Computed values

1. Li₆AsO₅I (F-43m): r2SCAN+D3(BJ)-ATM heat of formation -2.00 eV atom⁻¹
2. Ag₂ScGaSSe₃ (P1): PBEsol heat of formation -0.70 eV atom⁻¹
3. K₃Sc₃TeSe₅ (Cm): r2SCAN+D3(BJ)-ATM (remark: doubtful: it includes the strain energy of another functional's geometry) heat of formation -1.83 eV atom⁻¹
4. CN (Pnnm): r2SCAN+D3(BJ) heat of formation 0.31 eV atom⁻¹
5. SrLa2TiO6 (R-3): r2SCAN heat of formation -3.46 eV atom⁻¹
6. SrTaIr (P4/nmm): HSE06 heat of formation -0.43 eV atom⁻¹
7. Hf₃Se₄Te₂ (P-3m1): rev-vdW-DF2 heat of formation -1.16 eV atom⁻¹
8. BaMg₂CdGa (I4mm): rev-vdW-DF2 (remark: doubtful: it includes the strain energy of another functional's geometry) heat of formation -0.31 eV atom⁻¹
9. YTi₂Ru₃ (P4/mmm): HSE06 heat of formation -0.77 eV atom⁻¹
10. BaAu₅Zn (I-4m2): PBEsol heat of formation -0.37 eV atom⁻¹
11. ScTi (P-6m2), 3 + 3 superlattice: r2SCAN (remark: doubtful) heat of formation 0.06 eV atom⁻¹
12. As₃PS₆ (Pm): rVV10 heat of formation -0.20 eV atom⁻¹
13. RhSc₂AlS₆ (R-3): vdW-DF2 heat of formation -1.42 eV atom⁻¹
14. K₂CdSiSe₄ (I-4): r2SCAN+D3(BJ) heat of formation -1.02 eV atom⁻¹
15. SnCd₂Zn₂Te₅ (R3m): r2SCAN heat of formation -0.41 eV atom⁻¹
16. Pb₅S₄Te (P3m1): r2SCAN heat of formation -0.50 eV atom⁻¹
17. SbGa₄As₅ (R3m): vdW-DF-cx (remark: doubtful: it includes the strain energy of another functional's geometry) heat of formation -0.11 eV atom⁻¹
18. Nb₂MoIr (Fm-3m): AM05 heat of formation -0.27 eV atom⁻¹
19. Ag₆TeS₆ (R-3m): PBEsol heat of formation 0.02 eV atom⁻¹
20. Zr₄TiZn (P4/mmm): HSE06 (remark: doubtful: it includes the strain energy of another functional's geometry) heat of formation -0.02 eV atom⁻¹
21. CsRbZn₂Bi₂ (P4mm): HSE06 heat of formation -0.32 eV atom⁻¹
22. Pd₅Pt₃Si₄ (I-42m): PBEsol heat of formation -0.72 eV atom⁻¹
23. BaAg₂HfSe₄ (I222): PET-OMat-S+D3(BJ) (machine-learned potential) heat of formation -0.98 eV atom⁻¹
24. Si2Al3 (R-3m): PBEsol heat of formation 0.13 eV atom⁻¹